HSE06 run on BaNCOI (Pnma), As substituting for C, 1 in 8 finished: unit cell dimension a = 8.647 angstrom, unit cell dimension b = 4.670 angstrom, cell parameter along the c axis = 12.18 angstrom, average of the 2 shortest interatomic distances from the doping site = 1.690 angstrom, ΔV_atom/V_atom = 1.890 %
r2SCAN run on SrInBi2 (P4/mmm) finished: unit cell dimension a = 5.067 angstrom, cell parameter along the c axis = 4.873 angstrom
r2SCAN run on scandium zirconium oxide (Sc3ZrO6) (#11) finished: unit cell dimension a = 8.511 angstrom, unit cell dimension b = 3.114 angstrom, cell parameter along the c axis = 8.734 angstrom, mass per unit volume = 4.832 g/cm3, mean nearest-neighbour (NN) spacing = 2.105 angstrom, conventional-cell β = 107.0 deg
r2SCAN run on TaRh6Pt5 (Cmmm) finished: unit cell dimension a = 3.894 angstrom, unit cell dimension b = 11.64 angstrom, cell parameter along the c axis = 7.737 angstrom, mass per unit volume = 16.79 g/cm3, mean nearest-neighbour (NN) spacing = 2.702 angstrom, minimum interatomic distance = 2.672 angstrom
PBEsol run on lead cadmium sulfide (PbCdS2) (#1), aluminum-for-cadmium substitution (site 3 of 3), sublattice concentration 1/6 finished: unit cell dimension a = 3.928 angstrom, unit cell dimension b = 6.894 angstrom, cell parameter along the c axis = 10.63 angstrom, average of the 6 shortest interatomic distances from the doping site = 2.492 angstrom, ΔV_atom/V_atom = -1.407 %
PBEsol run on gadolinium niobium oxide (GdNbO4) (#15), copper-for-niobium substitution, Cu doping level: 12.5% finished: unit cell dimension a = 6.949 angstrom, unit cell dimension b = 10.97 angstrom, cell parameter along the c axis = 5.041 angstrom, average of the 4 shortest interatomic distances from the doping site = 1.896 angstrom, ΔV_atom/V_atom = -1.095 %
r2SCAN run on Ag2Ba2AsSb (#187) finished: unit cell dimension a = 4.755 angstrom, cell parameter along the c axis = 9.154 angstrom, mass per unit volume = 6.365 g/cm3, mean nearest-neighbour (NN) spacing = 3.004 angstrom, minimum interatomic distance = 2.745 angstrom
r2SCAN run on Rh-Cu-Zn compound Rh2Cu2Zn3 (#166), ruthenium-for-rhodium substitution, Ru doping level: 25% finished: unit cell dimension a = 4.158 angstrom, cell parameter along the c axis = 18.10 angstrom, average of the 14 shortest interatomic distances from the doping site = 2.728 angstrom, ΔV_atom/V_atom = 0.106 %
r2SCAN run on Na-Li-Ca-Bi compound Na2Li2CaBi2 (#166) finished: unit cell dimension a = 4.944 angstrom, cell parameter along the c axis = 26.34 angstrom
r2SCAN+rVV10 run on trigonal Se finished: unit cell dimension a = 4.297 angstrom, cell parameter along the c axis = 5.037 angstrom [expt.: a = 4.35, c = 4.95 Å (hexagonal, X-ray diffraction)]
PBEsol run on L10 PtNi, cobalt-for-nickel substitution, sublattice concentration 1/16 finished: unit cell dimension a = 2.678 angstrom, cell parameter along the c axis = 3.582 angstrom, average of the 12 shortest interatomic distances from the doping site = 2.625 angstrom, ΔV_atom/V_atom = 0.091 %
r2SCAN run on zirconium platinum gallium antimonide (Zr2Pt2GaSb) (#43), bismuth-for-antimony substitution, sublattice concentration 1/4 finished: unit cell dimension a = 8.921 angstrom, unit cell dimension b = 8.926 angstrom, cell parameter along the c axis = 12.59 angstrom, average of the 4 shortest interatomic distances from the doping site = 2.798 angstrom, ΔV_atom/V_atom = 0.753 %
r2SCAN run on B11 TiAu (P4/nmm), Y substituting for Ti, 1 in 16 finished: unit cell dimension a = 3.360 angstrom, cell parameter along the c axis = 6.105 angstrom, average of the 14 shortest interatomic distances from the doping site = 3.075 angstrom, ΔV_atom/V_atom = 2.423 %
r2SCAN run on La-Au-In compound LaAuIn5 (#123), cadmium-for-indium substitution (12-fold site), sublattice concentration 1/20 finished: unit cell dimension a = 4.848 angstrom, cell parameter along the c axis = 7.602 angstrom, average of the 12 shortest interatomic distances from the doping site = 3.327 angstrom, ΔV_atom/V_atom = -0.405 %
PBEsol run on Li2O (Fm-3m) finished: unit cell dimension a = 4.586 angstrom [expt.: a = 4.62 Å (fluorite, X-ray diffraction)]
r2SCAN run on zirconium zinc nitride (Zr3Zn3N) (#227), hafnium-for-zirconium substitution, sublattice concentration 1/12 finished: unit cell dimension a = 12.07 angstrom, average of the 2 shortest interatomic distances from the doping site = 2.229 angstrom, ΔV_atom/V_atom = -0.280 %
r2SCAN run on strontium bismuth oxide (Sr5Bi2O2) (#123), sodium-for-strontium substitution (14-fold site), sublattice concentration 1/20 finished: unit cell dimension a = 5.084 angstrom, cell parameter along the c axis = 9.977 angstrom, average of the 2 shortest interatomic distances from the doping site = 2.364 angstrom, ΔV_atom/V_atom = -1.083 %
r2SCAN run on Y4GeBiSe2 (#10), phosphorus-for-bismuth substitution, sublattice concentration 1/4 finished: unit cell dimension a = 7.227 angstrom, unit cell dimension b = 4.184 angstrom, cell parameter along the c axis = 7.277 angstrom, average of the 6 shortest interatomic distances from the doping site = 2.834 angstrom, ΔV_atom/V_atom = -2.027 %
r2SCAN run on niobium copper silicide (Nb5Cu4Si4) (#87), palladium-for-copper substitution, sublattice concentration 1/12 finished: unit cell dimension a = 10.20 angstrom, cell parameter along the c axis = 3.599 angstrom, average of the 12 shortest interatomic distances from the doping site = 2.692 angstrom, ΔV_atom/V_atom = 0.724 %
r2SCAN run on Ag-Ga-Sn compound AgGa6Sn (#123) finished: unit cell dimension a = 4.342 angstrom, cell parameter along the c axis = 8.084 angstrom
r2SCAN run on yttrium nickel silicide (YNi3Si3) (#139), copper-for-nickel substitution (5-fold site), sublattice concentration 1/12 finished: unit cell dimension a = 3.938 angstrom, cell parameter along the c axis = 24.65 angstrom, average of the 5 shortest interatomic distances from the doping site = 2.371 angstrom, ΔV_atom/V_atom = 0.616 %
r2SCAN run on strontium rhodium tin antimonide (Sr2Rh4Sn3Sb) (#21), gallium-for-tin substitution (5-fold site), sublattice concentration 1/9 finished: unit cell dimension a = 6.459 angstrom, unit cell dimension b = 6.465 angstrom, cell parameter along the c axis = 10.50 angstrom, average of the 5 shortest interatomic distances from the doping site = 2.522 angstrom, ΔV_atom/V_atom = -1.259 %
r2SCAN run on VNb2CN2 (#156), sulfur-for-carbon substitution (6-fold site), sublattice concentration 1/8 finished: unit cell dimension a = 2.964 angstrom, cell parameter along the c axis = 16.30 angstrom, average of the 6 shortest interatomic distances from the doping site = 2.346 angstrom, ΔV_atom/V_atom = 1.794 %
r2SCAN run on TiTaNb (P3m1) finished: unit cell dimension a = 4.638 angstrom, cell parameter along the c axis = 2.849 angstrom
r2SCAN+D3(BJ) run on niobium tungsten vanadium sulfide (NbWV2S8) (#44) finished: unit cell dimension a = 3.216 angstrom, unit cell dimension b = 24.18 angstrom, cell parameter along the c axis = 5.578 angstrom
HSE06 run on beta-Mo2HfO8, sulfur-for-oxygen substitution (3-fold site), sublattice concentration 1/32 finished: unit cell dimension a = 11.43 angstrom, unit cell dimension b = 8.110 angstrom, cell parameter along the c axis = 7.622 angstrom, avg. dopant–NN distance = 2.253 angstrom, ΔV_atom/V_atom = 3.828 %
r2SCAN run on Hf-Ga-Al compound HfGaAl2 (#139), zinc-for-aluminum substitution, sublattice concentration 1/18 finished: unit cell dimension a = 3.881 angstrom, cell parameter along the c axis = 9.025 angstrom, average of the 12 shortest interatomic distances from the doping site = 2.877 angstrom, ΔV_atom/V_atom = -0.050 %
r2SCAN run on Al6AsSb5 (#8) finished: unit cell dimension a = 18.77 angstrom, unit cell dimension b = 4.311 angstrom, cell parameter along the c axis = 8.621 angstrom
r2SCAN run on gallium aluminum phosphide (Ga5Al3P8) (#8), germanium-for-phosphorus substitution (site 4 of 8), sublattice concentration 1/16 finished: unit cell dimension a = 25.54 angstrom, unit cell dimension b = 3.870 angstrom, cell parameter along the c axis = 6.683 angstrom, average of the 4 shortest interatomic distances from the doping site = 2.436 angstrom, ΔV_atom/V_atom = 0.917 %
r2SCAN run on Zn2Co2Ir2TiZr (#115) finished: unit cell dimension a = 4.272 angstrom, cell parameter along the c axis = 6.095 angstrom
r2SCAN run on Fe-Pt-Ni compound FePtNi2 (#123), manganese-for-iron substitution, sublattice concentration 1/8 finished: unit cell dimension a = 3.666 angstrom, cell parameter along the c axis = 3.662 angstrom, average of the 12 shortest interatomic distances from the doping site = 2.615 angstrom, ΔV_atom/V_atom = 0.359 %
r2SCAN+rVV10 run on GeSb4STe6 (P-3m1) finished: unit cell dimension a = 4.221 angstrom, cell parameter along the c axis = 23.51 angstrom